Calculated properties

PET-OMat-S (machine-learned potential) gives Sc₃Ti₅P₈ (space group R3̄m) a ΔHf of -1.3 eV atom⁻¹.
SevenNet-0 (machine-learned potential) predicts that BaAl₂PbO₆ (space group R3̄) (remark: without LO-TO splitting) has a highest optical phonon frequency at Γ of 573 cm⁻¹.
PET-MAD-S 1.6 (machine-learned potential) gives AlB₄Sb₃As₂ (space group R3m) a polycrystalline shear modulus in the Voigt-Reuss-Hill approximation of 58.89 GPa, a VRH-averaged elastic modulus E of 145.7 GPa, an elastic constant C11 of 163.6 GPa, an elastic constant C12 of 37.57 GPa, an elastic constant C13 of 57.98 GPa and an elastic constant C33 of 208.8 GPa.
r2SCAN meta-GGA gives TiNb₃W₃Al (space group R3) (+1.5% [112̄0] uniaxial strain, lateral dimensions fixed) an electronic DOS in a window of about ±0.2 eV centered on the Fermi energy of 0.559 states/eV per atom, a strain energy of 4.022 meV per atom and a longitudinal stress in uniaxial tension (+) or compression (−) of 5.021 GPa.
r2SCAN meta-GGA gives In3Ga4AlP8 (space group Pm) (+4.5% shear strain between [100] and [010]) a hole effective mass (harmonic mean over directions) of 0.237 m₀, a strain energy of 4.445 meV per atom and a shear stress σs of 1.416 GPa.
rVV10 predicts that NbWS₂Se₂ (space group P3̄m1) has an average volume per atom of 21 A^3/atom.
r2SCAN meta-GGA predicts that La2IrIn8 (space group P4/mmm) has a ΔHf of -0.6 eV atom⁻¹.
PET-OMat-S (machine-learned potential) gives Ca₃NbFe₂S₉ (space group P3̄m1) a frequency of the lowest Γ-point optical mode (negative values denote imaginary frequencies) of -143.3 cm⁻¹.
SevenNet-l3i5 (machine-learned potential) predicts that Cu6AlSn (space group P-6m2) (remark: without LO-TO splitting) has a highest optical phonon frequency at Γ of 265 cm⁻¹.
HSE06+D3(BJ) predicts that Ga₂STe₂ (space group C2/m) (+2.4% shear deformation between [001] and [010]) has a theoretical bandgap of 1.6 eV.
r2SCAN meta-GGA gives MnCo₅Tl₆ (space group Cmmm) (+1% (001) biaxial strain) (remark: doubtful) an average volume per atom of 18 A^3/atom.
GFN1-xTB (tight binding) predicts that Ti3SnO8 (space group P2) (+1.5% uniaxial strain along [100], other dimensions held) has a hole effective mass (harmonic mean over directions) of 1.228 m₀, a strain energy of 1.573 meV per atom and a longitudinal stress in uniaxial tension (+) or compression (−) of 3.637 GPa.